DFT results

compound, case, method, remark, vertical emission energy for radiative capture of an electron by the defect in charge state +3 [eV], E_abs for electron photoemission to the conduction band from q = +2 (vertical) [eV], classical (Franck-Condon) emission energy for radiative hole capture at charge +2 [eV], vertical hole photoionization energy of the defect in charge state +3 [eV]
corundum (alumina), "defect pair of an O-site vacancy and a C dopant on an O site, N↑ − N↓ equivalent to 1 μB at q = +3 and 0 μB at q = +2", HISS, it has rearranged away from the named sites; one charge is never the lowest (negative U); such values missed their lab check, 4.89, 8.24, 1.21, 4.55